1. bare α-Al2O3(0001), recoil ejection of O from the surface, kick along the outward normal to the O atom, which has 3 O-Al bonds to the surface and lies 0.14 Å below the highest atom, 1.37 nm² cell at 0 K: r2SCAN mean length of its O-Al bonds to the surface (before the kick) 1.79 Å, pre-kick Bader charge of the kicked O -1.64 e, average QTAIM charge of the Al atoms directly bonded to it before the impulse 2.49 e